Calculated properties

compound & case & functional & remark & Fermi contact coupling of 27Al at the atom carrying the most spin, charge state 0 [MHz] \\
\hline
interstitial H near the interface of amorphous Al2O3 on amorphous SiO2 & 2.6 Å into the amorphous Al2O3 from interface 1, bonded to 1 O at charge +1, bonded to 2 Al at charge -1 & hybrid DFT (HSE06) & one site in one model; the H stays a proton, with its electrons on the stack's own atoms; this method missed its lab check & 1129.1 \\